{"compound": "an O vacancy with added H near the interface of amorphous HfO2 on amorphous InGa3Zn2O8", "system": "2.0 Å into the amorphous HfO2 from interface 1", "method": "r²SCAN", "remark": "one site in one model; one charge is only metastable; the passivant doesn't stay bonded at the defect; includes a wider rearrangement of the stack; the same calculation in HSE06 missed its lab check", "E_t − E_v (+3/+1), a-InGa3Zn2O8 [eV]": 3.10}
{"compound": "an O vacancy near the interface of amorphous Al2O3 on amorphous InGa3Zn2O8", "system": "1.1 Å into the amorphous InGa3Zn2O8 from interface 1, at a site bonded to 2 Ga + 1 In", "method": "TASK", "remark": "one site in one model; one charge is only metastable; the glass itself may hold the carrier; a lower structure may be missing; the same calculation in HSE06 missed its lab check", "E_t − E_v (+2/0), a-InGa3Zn2O8 [eV]": 2.79}